Formula; Case; Method; Remark; Isotropic hyperfine coupling constant a_iso for ¹¹⁵In [MHz]; b(¹¹⁵In) (A∥ = a + 2b) [MHz]
bixbyite indium(III) oxide; Ir_In, charge +1, spin 1/2, on the In site with 6 O at a mean 2.18 Å, about Ci symmetry, nucleus: In with 6 O at 2.11 to 2.22 Å, 3.83 Å from the atom with the most spin, mean of 4 alike; r2SCAN on HSE06 geometries; the isotropic part lacks core polarization; 10.1; 1.23